Ge₃P₄ in #215
functional: DFT-LDA
ΔH_f: 0.0 eV per atom

TiSe3 in Cmcm
functional: r2SCAN+D3(BJ)
mean atomic volume: 22 Å^3/atom

K₂AuCuSe₂ in #12
functional: TASK
theoretical band gap: 2.2 eV

Ba2CaGeTe4 in P2/m
functional: DFT (PBEsol)
m_h* (harmonic average over directions): 0.419 mₑ
shear modulus (VRH average): 21.44 GPa
Hill-averaged Young's modulus: 54.22 GPa
Hill-averaged Poisson ratio: 0.265
longitudinal sound velocity v_l (polycrystalline): 3.540 km s⁻¹

Na₂MgPbSe₄ in #82, at 1 GPa
functional: PET-OMAD-S (machine-learned potential)
remark: doubtful: it relaxed to a cell whose proportions differ from the given one's by over 8%
mean atomic volume: 27 Å^3/atom

Hf₂CN₄ in #164
functional: DFT (r2SCAN)
m_h* (harmonic average over directions): 1.383 mₑ

TiRuNiAl in F-43m
functional: optPBE-vdW
lowest optical-branch frequency at the BZ center (negative for an imaginary mode): 186.6 cm-1

TiWRuC in #187
functional: DFT (PBEsol)
B_0: 277 GPa

MgLa₂SiO₆ in #148
functional: hybrid DFT (HSE06)
theoretical lowest direct bandgap: 5.642 eV

ScAsTe in #129
functional: BEEF-vdW
ΔH_f: -0.9 eV per atom

BiSb₃S₄Te₂ in #8
functional: GAM
remark: doubtful: it includes the strain energy of another functional's geometry
ΔH_f: -0.1 eV per atom

CsMgInBr2Cl4 in C2
functional: DFT (r2SCAN)
lowest optical-branch frequency at the BZ center (negative for an imaginary mode): 36.20 cm-1
relative permittivity ε_r (electronic contribution, averaged over directions): 2.643
long-wavelength refractive index n_∞ averaged over polarisation directions: 1.626